SiH₃CH₃ adsorbate on the Si termination of Mo₃Si(110) with an existing CO adlayer (3.0 CO nm⁻²), periodic surface cell of 1.35 square nanometres by rev-vdW-DF2 (remark: this method missed its lab check on clean surfaces) => adsorption energy (negative if bound) -1.40 eV, change in adsorption energy from the clean surface (positive if weaker) 0.03 eV
SiMe2(NMe2)2 adsorbed on chlorinated rutile TiO2(110), with 2.6 terminal Cl and 2.6 bridging Cl per nm², non-dissociative adsorption, θ = 0.87 nm⁻² by rev-vdW-DF2//r²SCAN+rVV10 (remark: not checked against measurements; the gap nearly closes, so it's sensitive to the cell and method; depends on the slab's thickness) => adsorption energy (negative if bound) -0.90 eV